DFT results

- GdNpTe4 in P4mm: time-dependent r²SCAN main peak of electron energy loss by TDDFT 16.5 eV
- Cu₆FeSnS₈ in No. 216: time-dependent r²SCAN main peak of electron energy loss by TDDFT 19.9 eV
- CaRu₂SiC in No. 63: time-dependent r²SCAN main peak of electron energy loss by TDDFT 19.5 eV
- rock-salt SrO in Fm-3m: time-dependent r²SCAN main peak of electron energy loss by TDDFT 32.3 eV
- orthorhombic BaVS₃ in No. 36: time-dependent r²SCAN main peak of electron energy loss by TDDFT 23.4 eV
- Gd₇Ir₂Se₂ in No. 44: time-dependent r²SCAN main peak of electron energy loss by TDDFT 15.0 eV
- NaCrP₂S₆ in No. 14: time-dependent r²SCAN main peak of electron energy loss by TDDFT 19.8 eV
- CoB in No. 62: time-dependent r²SCAN main peak of electron energy loss by TDDFT 27.4 eV